DFT results

Q: What does r2SCAN-D4/SMD//B3LYP-D4 give for the hydrolysis of the Si-Si bond in Si(OH)₃-SiH₃ (a cluster model of silicon) in aqueous solution (extra explicit H2O: 3, medium: pure water, mechanism: associative) (remark: this method missed its lab check)?
A: The free energy of the product complex with respect to the isolated reactants at 25 °C is -98.7 kJ mol⁻¹.

Task: estimate the ωB97M-V/SMD//B3LYP-D4 result for the aqueous cleavage of the Si-Si bond of Si(OSiH3)(SiH3)(OH)-SiH3 (a cluster model of silicon with oxygen) by HF2⁻ (extra explicit waters: 3, etchant: 1 M, mechanism: associative) (remark: this method missed its lab check).
Answer: free energy of the product complex with respect to the isolated reactants at 25 °C -124.0 kJ mol⁻¹

Q: What does ωB97M-V/SMD//B3LYP-D4 give for the cleavage of the Ge–O bond by H₃PO₄ in water for the GeCl₃-OGeH₃ cluster model of GeO₂ (extra explicit waters: 3, etchant: 1 M, mechanism: associative) (remark: this method missed its lab check)?
A: The free energy of the product complex with respect to the isolated reactants at 25 °C is 31.1 kJ mol⁻¹.

Task: estimate the ωB97M-V/SMD//B3LYP-D4 result for silicon–nitrogen bond rupture in a cluster model of polysilazane or hydrogen-rich nitride, SiH(NH₂)₂-NHSiH₃, on reaction with the OH⁻ anion in aqueous media (extra explicit waters: 3, etchant: 1 M, mechanism: associative) (remark: this method missed its lab check).
Answer: free energy of the product complex with respect to the isolated reactants at 25 °C -26.1 kJ mol⁻¹

Task: estimate the PBE0-D3(BJ)/SMD//B3LYP-D4 result for the breaking of the Hf-O bond in a cluster model of HfO₂, Hf(OH)₃-OHf(OH)₃, on reaction with H₂PO₄⁻ in the aqueous phase (plus 3 explicit H2O, etchant conc. 1 M, route beginning with attachment of the incoming group to the metal) (remark: this method missed its lab check; includes the metal's uptake of water; the metal may hold too few waters; forms with a further bridge, which can be much lower, were left out).
Answer: free energy of the product complex with respect to the isolated reactants at 25 °C -58.1 kJ mol⁻¹

Task: estimate the ωB97M-V/SMD//B3LYP-D4 result for Si–Si bond cleavage in the silicon cluster model SiH₃-SiH₃ by OH⁻ in aqueous solution (extra explicit waters: 3, etchant: 1 M, mechanism: associative) (remark: this method missed its lab check).
Answer: free energy of the product complex with respect to the isolated reactants at 25 °C -75.2 kJ mol⁻¹

Task: estimate the ωB97M-V/SMD//B3LYP-D4 result for the breaking of the Si-O bond in a cluster model of SiO₂, Si(OSiH₃)₂F-OSiH₃, on reaction with HF₂⁻ in the aqueous phase (extra explicit waters: 3, etchant: 1 M, mechanism: associative) (remark: this method missed its lab check).
Answer: free energy of the product complex with respect to the isolated reactants at 25 °C 3.0 kJ mol⁻¹

Q: What does PBE0-D3(BJ)/SMD//B3LYP-D4 give for the breaking of the Sn-O bond in a cluster model of SnO₂, Sn(OH)₃-OSn(OH)₃, on reaction with HF₂⁻ in the aqueous phase (plus 3 explicit H2O, etchant conc. 1 M, route beginning with attachment of the incoming group to the metal) (remark: this method missed its lab check; includes the metal's uptake of water; the metal may hold too few waters; forms with a further bridge, which can be much lower, were left out)?
A: The free energy of the product complex with respect to the isolated reactants at 25 °C is -85.8 kJ mol⁻¹.

Task: estimate the DLPNO-CCSD(T)/CBS//B3LYP-D4 plus ωB97M-V/SMD solvation result for the aqueous cleavage of the Si-Cl bond of SiCl3-Cl by water (3 further explicit waters, in pure water, associative path) (remark: this method missed its lab check).
Answer: free energy of the product complex with respect to the isolated reactants at 25 °C -21.0 kJ mol⁻¹

Task: estimate the r2SCAN-D4/SMD//B3LYP-D4 result for the aqueous cleavage of the Si-Si bond of Si(SiH3)(OH)2-SiH3 (a cluster model of silicon) by F⁻ with NH4⁺ (3 further explicit waters, etchant at 1 mol/L, its parts already together, associative path) (remark: this method missed its lab check).
Answer: free energy of the product complex with respect to the isolated reactants at 25 °C -92.2 kJ mol⁻¹

Q: What does ωB97M-V/C-PCM//B3LYP-D4 give for the aqueous cleavage of the Si-O bond of SiF3-OB(OH)3⁻ (a cluster model of borosilicate glass) by water (extra explicit H2O: 3, medium: pure water, mechanism: associative) (remark: this method missed its lab check)?
A: The free energy of the product complex with respect to the isolated reactants at 25 °C is -4.8 kJ mol⁻¹.

Q: What does r2SCAN-D4/SMD//B3LYP-D4 give for the aqueous cleavage of the Si-Si bond of SiH2-SiH2 in the ring SiH2(SiH2)5 (a cluster model of amorphous silicon) by OH⁻ (3 further explicit waters, etchant at 1 mol/L, associative path) (remark: this method missed its lab check)?
A: The free energy of the product complex with respect to the isolated reactants at 25 °C is -52.8 kJ mol⁻¹.